crystal	case	theory	remark	result
bilayer 3R-WSe2 with stacking sequence AbA-BcB from bottom to top	at -1% biaxial strain, sites lettered from the bottom, anions in capitals	HSE06 on r2SCAN+rVV10 geometries	not checked against measurements	energy of the valence band top at K measured from the vacuum level above -5.445 eV; contribution of layer 1 from the bottom to the valence band maximum 0.00 %; contribution of layer 2 from the bottom to the valence band maximum 100 %; conduction band edge E_c at 0.55 of the Γ–K distance from the zone center, relative to the vacuum level on the upper side -3.488 eV; fraction of the CBM state localized on layer 1 from the bottom 57 %; fraction of the CBM state localized on layer 2 from the bottom 43 %
5-layer stack of GaS in AbbA BccB AbbA BccB AbbA stacking	sites lettered from the bottom, anions in capitals	DFT-LDA	not checked against measurements	valence band maximum with respect to the top-surface vacuum level -5.740 eV; vacuum-aligned CBM (top-side vacuum reference) -4.183 eV
bilayer of WSSe (Se-W-S from the bottom) on WSSe (S-W-Se from the bottom) in AbA BaB stacking	sites lettered from the bottom, anions in capitals	DFT-LDA	not checked against measurements	valence band maximum with respect to the top-surface vacuum level -5.877 eV; vacuum-aligned CBM (top-side vacuum reference) -4.515 eV
5-layer stack of MoS2 in AbA BcB CbC AcA CaC stacking	sites lettered from the bottom, anions in capitals	r2SCAN+rVV10	not checked against measurements	Γ-point valence band edge referenced to the upper vacuum level -5.484 eV; contribution of layer 1 from the bottom to the valence band maximum 6 %; contribution of layer 2 from the bottom to the valence band maximum 31 %; contribution of layer 3 from the bottom to the valence band maximum 40 %; contribution of layer 4 from the bottom to the valence band maximum 19 %; contribution of layer 5 from the bottom to the valence band maximum 3 %
stack of α-In2Se3 (fourfold side down), α-In2Se3 (fourfold side up) and α-In2Se3 (fourfold side down) (bottom to top) in AbBcA BaCcB CaAbC stacking	sites lettered from the bottom, anions in capitals	rev-vdW-DF2	not checked against measurements	valence band maximum with respect to the top-surface vacuum level -6.419 eV; vacuum-aligned CBM (top-side vacuum reference) -6.073 eV
parallel heterobilayer of PtS2 on HfS2 with AbC BcA stacking	sites lettered from the bottom, anions in capitals, strained to a common lattice	rev-vdW-DF2	not checked against measurements	valence band maximum with respect to the top-surface vacuum level -6.413 eV; vacuum-aligned CBM (top-side vacuum reference) -5.426 eV
a 5-layer stack of H-MoTe2 in AbA CaC AbA CaC AbA stacking	sites lettered from the bottom, anions in capitals	r2SCAN+rVV10	not checked against measurements	Γ-point valence band edge referenced to the upper vacuum level -5.013 eV; contribution of layer 1 from the bottom to the valence band maximum 4 %; contribution of layer 2 from the bottom to the valence band maximum 24 %; contribution of layer 3 from the bottom to the valence band maximum 42 %; contribution of layer 4 from the bottom to the valence band maximum 24 %; contribution of layer 5 from the bottom to the valence band maximum 4 %
monolayer PtS2 on a polar monolayer of α-In2Se3	2×2 on √3×√3 cells, rotated by 30°, the polar layer strained to fit, the polar layer's dipole away from PtS2, which lies on its sixfold side	rev-vdW-DF2 with spin-orbit coupling	not checked against measurements	valence band maximum relative to the vacuum above (at 0.73 of the way from Γ to K in the supercell's folded zone) -6.305 eV; contribution of layer 1 from the bottom to the valence band maximum 22 %; contribution of layer 2 from the bottom to the valence band maximum 78 %; conduction-band minimum (CBM) at Γ in the folded zone, measured from the upper vacuum level -5.760 eV; fraction of the CBM state localized on layer 1 from the bottom 94 %; fraction of the CBM state localized on layer 2 from the bottom 6 %
5-layer stack of WS2 in AbA BaB CbC BcB CbC stacking	sites lettered from the bottom, anions in capitals	rev-vdW-DF2 with spin-orbit coupling	not checked against measurements	Γ-point valence band edge referenced to the upper vacuum level -5.336 eV; contribution of layer 1 from the bottom to the valence band maximum 10 %; contribution of layer 2 from the bottom to the valence band maximum 38 %; contribution of layer 3 from the bottom to the valence band maximum 34 %; contribution of layer 4 from the bottom to the valence band maximum 15 %; contribution of layer 5 from the bottom to the valence band maximum 3 %
MoSe2/WSe2/MoSe2 trilayer with a 3R-type lower interface and a 2H-type upper interface (AbA BcB CbC)	sites lettered from the bottom, anions in capitals, strained to a common lattice	optB86b-vdW	not checked against measurements	valence band maximum with respect to the top-surface vacuum level -5.178 eV; vacuum-aligned CBM (top-side vacuum reference) -4.126 eV
an SnS-type monolayer of SnS	at +4% biaxial strain, relaxed from a polar start	DFT (PBEsol)	not checked against measurements	valence band maximum with respect to the top-surface vacuum level -4.871 eV; vacuum-aligned CBM (top-side vacuum reference) -3.473 eV
an antiparallel bilayer of PtS2 in AbC AcB stacking	under a vertical pressure of 4 GPa, sites lettered from the bottom, anions in capitals	rev-vdW-DF2	not checked against measurements	valence band maximum with respect to the top-surface vacuum level -5.744 eV; vacuum-aligned CBM (top-side vacuum reference) -4.892 eV
monolayer of HfSe2 atop a polar Ga2Se3 monolayer isostructural with α-In2Se3	1×1 on 1×1 cells, the polar layer strained to fit, the polar layer's dipole towards HfSe2, which lies on its fourfold side	rev-vdW-DF2	not checked against measurements; rough, as the gap is nearly or fully closed	valence band maximum with respect to the top-surface vacuum level -5.199 eV; vacuum-aligned CBM (top-side vacuum reference) -5.202 eV
an antiparallel bilayer of PtSe2 in AbC AcB stacking	under a vertical pressure of 2 GPa, sites lettered from the bottom, anions in capitals	r2SCAN+rVV10	not checked against measurements	E_VBM − E_vac (top-side vacuum, k at 0.21 of Γ→K) -5.217 eV; contribution of layer 1 from the bottom to the valence band maximum 53 %; contribution of layer 2 from the bottom to the valence band maximum 47 %; E_C − E_vac (vacuum above, CBM at k = Γ + 0.50(M − Γ)) -4.541 eV; fraction of the CBM state localized on layer 1 from the bottom 46 %; fraction of the CBM state localized on layer 2 from the bottom 54 %
bilayer van der Waals heterostructure of PtSe2 on HfS2 with parallel AbC AbC stacking	sites lettered from the bottom, anions in capitals, strained to a common lattice	DFT-LDA	not checked against measurements	valence band maximum with respect to the top-surface vacuum level -5.730 eV; vacuum-aligned CBM (top-side vacuum reference) -5.425 eV
3-layer stack of MoSi2N4 in AbBcBbA BcCaCcB AbBcBbA stacking	sites lettered from the bottom, anions in capitals	rev-vdW-DF2 with spin-orbit coupling	not checked against measurements	Γ-point valence band edge referenced to the upper vacuum level -5.558 eV; contribution of layer 1 from the bottom to the valence band maximum 42 %; contribution of layer 2 from the bottom to the valence band maximum 16 %; contribution of layer 3 from the bottom to the valence band maximum 42 %; E_CBM(K) − E_vac (top side) -3.972 eV; fraction of the CBM state localized on layer 1 from the bottom 0.00 %